First-principles data

formula, space group, functional, relative total energy (C2/m phase taken as zero) [meV per atom]
alpha-gallium(III) oxide, "R-3c, rhombohedral", DFT (PBEsol), 8.70
high-temperature clinoenstatite (MgSiO3), C2/c, DFT (PBEsol), -184.8